Pr₂O₂Se(101̄0) surface (P3̄m1), outermost layer a half-occupied layer of Se, subsurface PrO, from the bulk band edges / r2SCAN (remark: 4f levels left out) / ionization potential: 5.7 eV